[HSE06 hybrid DFT] CaMgMnN2 (P3m1, No. 156): calculated bandgap energy = 2.36 eV
[r2SCAN meta-GGA] BaIrO4 (Pm, No. 6): D_calc = 7.44 g/cm3, E_compound − E_competing phases = 127 meV per atom, crystal binding energy relative to isolated atoms = 4.95 eV per atom